DFT results

SnGeSi6O16 (Fmmm)
functional: PBE
calculated E_gap: 3.32 eV